First-principles data

Formula & Space group & Theory & Result \\
\hline
AlAgCl₅ & C2/c & r2SCAN+rVV10 & spacing between the uppermost valence band and the next one of like spin 0.00 eV \\
KAgFe2Br8 & P-3 & r2SCAN+U+rVV10 & spacing between the uppermost valence band and the next one of like spin 0.00 eV \\
K3FeS3 & P21/c & r2SCAN+rVV10 & spacing between the uppermost valence band and the next one of like spin 0.00 eV \\
NiTcI6 & P-31m & r2SCAN+U+rVV10 & spacing between the uppermost valence band and the next one of like spin 0.07 eV \\
PdTcI6 & C2/m & r2SCAN+rVV10 & spacing between the uppermost valence band and the next one of like spin 0.14 eV \\
OsLi₅O₅ & C2/m & DFT-r2SCAN & spacing between the uppermost valence band and the next one of like spin 0.05 eV \\
RbCaPuCl6 & P-31c & r2SCAN+rVV10 & spacing between the uppermost valence band and the next one of like spin 0.00 eV; separation of the valence-band edges of the two spin channels 2.63 eV \\
OsTlNaCl₆ & C2 & r2SCAN+rVV10 & spacing between the uppermost valence band and the next one of like spin 0.44 eV \\
Tl4YNp3S8 & R-3m & r2SCAN+rVV10 & spacing between the uppermost valence band and the next one of like spin 0.00 eV \\
MoCs₂I₂Cl₄ & I4/mmm & r2SCAN+U+rVV10 & spacing between the uppermost valence band and the next one of like spin 0.00 eV \\
CeHO & R3̄m & DFT-r2SCAN & spacing between the uppermost valence band and the next one of like spin 0.02 eV \\
VSrTl₂Cl₆ & R3̄ & r2SCAN+U+rVV10 & spacing between the uppermost valence band and the next one of like spin 0.00 eV \\